Simulation summary

1. sodium hydrogen sulfide (NaHS) (#11): DFT-HSE06 calculated energy band gap 4.41 eV
2. K2 Mg1 S2 (#72): DFT-HSE06 calculated energy band gap 3.90 eV
3. MnThI6 (P-31c): r²SCAN+U+rVV10 calculated energy band gap 3.03 eV
4. Cu1 Mg1 S3 Y1 (#63): DFT-HSE06 calculated energy band gap 2.13 eV